Calculated properties

[DFT-r2SCAN] cubic NiLiAs (F-43m, no. 216): minimum optical phonon frequency ω_min at the Γ point (imaginary modes negative) = 217.6 cm^-1
[PET-MAD-S 1.6+D3(BJ) (machine-learned potential)] triclinic C18H10Cl2O2S2 (P-1, no. 2), uniaxial strain ε = -3.6% along [100]: minimum optical phonon frequency ω_min at the Γ point (imaginary modes negative) = 51.14 cm^-1